DFT results

Crystal & Space group & Functional & Formation energy referenced to the I4/mmm phases of Ba$_{2}$ZrO$_{4}$ and Ba$_{2}$HfO$_{4}$ [meV per atom] \\
\hline
orthorhombic Ba$_{4}$HfZrO$_{8}$ & Cmmm & HSE06 & -0.045 \\